First-principles data

Calculations on Ga2La (P6/mmm, No. 191) (at the lattice parameters of CaGa2) with r2SCAN (remark: doubtful: it relaxed to a cell whose proportions differ from the given one's by over 8%) yield a theoretical electronic band gap of 0.0 eV. In experiments on unstrained Ga2La (P6/mmm), the band gap is 0 eV (a metal, no gap).

With PBEsol, we obtain for ZnGa2Se4 (Fd-3m) (-4.5% uniaxial strain along [110], other dimensions held) a theoretical electronic band gap of 0.3 eV. Experiment gives unstrained ZnGa2Se4 (phase not stated) a band gap of 2.2 eV (298 K, approximate).

With HSE12s, we obtain for AlAgY (Pnma, No. 62) a theoretical electronic band gap of 0.0 eV.

Calculations on Cd2Zn4NiTi (P4/mmm, No. 123) with LDA yield a theoretical electronic band gap of 0.0 eV.

Calculations on HfCo4Ge3 (I4/mmm) with HSE06 (remark: doubtful: it relaxed to a cell whose proportions differ from the given one's by over 8%) yield a theoretical electronic band gap of 0.0 eV.

With PBEsol, we obtain for AgTa (Cmme, No. 67) a theoretical electronic band gap of 0.0 eV.

With PBEsol+D3(BJ), we obtain for C4H12F4O2Se2Sn2 (P-1) (+2.4% uniaxial strain along [100]) a theoretical electronic band gap of 3.6 eV.

Calculations on Y4Pt3Ga (Pmm2) (+2% biaxial strain in the (001) plane, other dimensions held) with HISS+SOC yield a theoretical electronic band gap of 0.0 eV.

With B3PW91, we obtain for AgCuBa2Sb2 (P-6m2, No. 187) (+2% axial strain in the [11-20] direction) a theoretical electronic band gap of 0.8 eV.

With HSE06, we obtain for Ag2Hg7 (P-31m, No. 162) a theoretical electronic band gap of 0.0 eV.

Calculations on RhBaO6Cl (P312, No. 149) with B1WC yield a theoretical electronic band gap of 2.2 eV.

With MVS, we obtain for 4H-germanium a theoretical electronic band gap of 1.0 eV.